PBE+D3 predicts that Mg$_{2}$AsCl(11$\bar{2}$0) surface (space group No. 160) (film thickness 6.5 Å) has an ionization energy of 4.64 eV.